crystal	space group	functional	result
C$_{32}$H$_{24}$N$_2$O$_2$	P-1	r2SCAN+rVV10	conduction-band density-of-states effective mass 10 m_e; effective density of states for electrons at room temperature 7.9e+20 cm^-3; splitting between the lowest and second-lowest conduction bands 0.04 eV; hole effective mass m$_h$* 2.7 m_e; DOS effective mass m*$_{DOS}$ (holes) 5.1 m_e; effective density of states in the valence band at room temperature 2.9e+20 cm^-3
SrPb2(BO3)2	P-3	r2SCAN+rVV10	conduction-band density-of-states effective mass 3.2 m_e; effective density of states for electrons at room temperature 1.5e+20 cm^-3; splitting between the lowest and second-lowest conduction bands 0.96 eV; hole effective mass m$_h$* 4.1 m_e; DOS effective mass m*$_{DOS}$ (holes) 12 m_e; effective density of states in the valence band at room temperature 1.1e+21 cm^-3
KV$_5$Se$_8$	Cm	DFT (r2SCAN)	conduction-band density-of-states effective mass 1.9 m_e; effective density of states for electrons at room temperature 6.4e+19 cm^-3; CB1–CB2 separation within the CBM spin channel 0.08 eV; energy of the opposite-spin conduction band minimum above the CBM 0.49 eV; hole effective mass m$_h$* 7.4 m_e; DOS effective mass m*$_{DOS}$ (holes) 6.3 m_e
Pb₂US₄	Pbam	r2SCAN+rVV10	conduction-band density-of-states effective mass 2.6 m_e; effective density of states for electrons at room temperature 1.1e+20 cm^-3; CB1–CB2 separation within the CBM spin channel 0.00 eV; energy of the opposite-spin conduction band minimum above the CBM 0.32 eV; hole effective mass m$_h$* 7.1 m_e; DOS effective mass m*$_{DOS}$ (holes) 6.6 m_e